Computed values

r2SCAN gives rhombohedral In4Pd2IrBa (R-3m, #166) a real part of the dielectric constant at a wavelength of 633 nm of -4.7 and an optical dielectric constant (imaginary part, 633 nm) of 13.
r2SCAN gives rhombohedral AlCu2IrSc4 (R-3m, #166) a real part of the dielectric constant at a wavelength of 633 nm of 0.85 and an optical dielectric constant (imaginary part, 633 nm) of 16.
r2SCAN gives SrPtAl (Pbcm) a real part of the dielectric constant at a wavelength of 633 nm of 4.9 and an optical dielectric constant (imaginary part, 633 nm) of 16.
r2SCAN predicts that La2CoZnIn (P4/mmm) has a real part of the dielectric constant at a wavelength of 633 nm of -5.0 and an optical dielectric constant (imaginary part, 633 nm) of 16.
r2SCAN gives rhombohedral Al6ZnPdBa2 (R-3m, #166) a real part of the dielectric constant at a wavelength of 633 nm of 5.8 and an optical dielectric constant (imaginary part, 633 nm) of 24.
r2SCAN gives tetragonal Ru3Zr5 (P4/mmm, #123) a real part of the dielectric constant at a wavelength of 633 nm of 7.9 and an optical dielectric constant (imaginary part, 633 nm) of 25.
r2SCAN predicts that orthorhombic Sn3AlHf2 (Amm2, #38) has a real part of the dielectric constant at a wavelength of 633 nm of 8.8 and an optical dielectric constant (imaginary part, 633 nm) of 25.
r2SCAN gives rhombohedral Zn15Cu2Sc2 (R-3m, #166) a real part of the dielectric constant at a wavelength of 633 nm of -1.3 and an optical dielectric constant (imaginary part, 633 nm) of 18.